| compound | symmetry | case | method | magnetization M [μB per atom] | lab value |
|---|---|---|---|---|---|
| BiVTe4 | C2/m | - | GGA-PBEsol | 0.2 | - |
| MoReTe4 | P-6m2 | at 3 GPa | optB86b-vdW | 0.1 | - |
| Mn2SbPb | P-6m2 | - | GGA-PBEsol | 1.6 | - |
| L12 Ni3Mn | - | uniaxial strain ∥ [111]: -1% | GGA-PBE | 1.2 | unstrained Ni3Mn (Cu3Au type, Pm-3m): saturation moment per atom = 1.1 μB (0 K, ordered state) |
| GaFe3Zr2 | P63/mmc | biaxial ε_∥ = +0.8%, (10-10) plane | GGA-PBEsol | 0.6 | - |
| Mn2TiP | I41/amd | - | GGA-PBE | 0.0 | - |
| PdCo | R-3m | - | rSCAN | 1.1 | PdCo (Fm-3m): saturation moment per atom = 1.16 μB (extrapolated to 0 K and infinite field, magnetic induction) |
| spinel V2LiO4 | - | starting from the Imma phase | r²SCAN | 0.4 | - |
| Ru3FeNi4 | R-3m | at 7.5 GPa | GGA-PBEsol | 0.5 | - |
| Ni2Fe3 | Fmmm | biaxial ε_∥ = -0.5%, (001) plane | GGA-PBEsol | 1.6 | unstrained Fe0.6Ni0.4 (alloy, Fm-3m): saturation moment per atom = 1.82 μB |
| Cr2OTeI2 | Pmm2 | - | rev-vdW-DF2 | 1.0 | - |
| Co9Ru2Mn4Si5 | R-3m | - | GGA-PBE | 1.1 | - |
| MoHfO4 | P21/c | - | GGA-PBEsol | 0.3 | - |
| L21 SnRh2Mn | - | - | WC | 1.2 | saturation moment per atom = 0.775 μB (L2_1) |
| NiNaKF4 | I4mm | uniaxial strain ∥ [110]: -1% | PW91 | 0.3 | - |
| SnCuGd | P63mc | - | GGA-PBEsol | 2.4 | - |